Cs₄La₃YO₈ [R3̄m] by r2SCAN -> average Bader volume per Cs atom 30.9 Å3, average Bader volume per La atom 19.3 Å3, average Bader volume per Y atom 13.5 Å3, average Bader volume per O atom 16.6 Å3
BaGaAsO [P6₃mc] by r2SCAN -> average Bader volume per Ba atom 26.2 Å3, average Bader volume per Ga atom 15.9 Å3, average Bader volume per As atom 33.2 Å3, average Bader volume per O atom 16.9 Å3
BaRu₂Ge₂B [P4/mmm], 99Ru Mössbauer spectroscopy by r2SCAN -> Ru IS vs. Ru metal -0.36 mm/s, quadrupole coupling eQV_zz at the Ru site -0.29 mm/s, Ru-site V_zz -3.75 ×10²¹ V/m², EFG asymmetry parameter η at the Ru site 0.87
GdMgCu [P-62m] by r2SCAN -> per-atom electron population of the occupied Gd(5d) states 2.5, centroid of the occupied Gd 5d PDOS (E_F = 0) -1.71 eV, per-atom electron population of the occupied Gd(4f) states 7.0, centroid of the occupied Gd 4f PDOS (E_F = 0) -5.56 eV, per-atom electron population of the occupied Cu(3d) states 9.7, centroid of the occupied Cu 3d PDOS (E_F = 0) -3.12 eV